DFT-r2SCAN gives RhCrV (P4/nmm) a mean Bader charge on vanadium atoms of 0.88 e, a mean Bader charge on chromium atoms of -0.10 e and a mean Bader charge on rhodium atoms of -0.78 e.

DFT-r2SCAN gives In2AgBa5 (I4/mcm) an average Bader volume of Ba of 39.2 Å³, an average Bader volume of Ag of 57.7 Å³ and an average Bader volume of In of 52.0 Å³.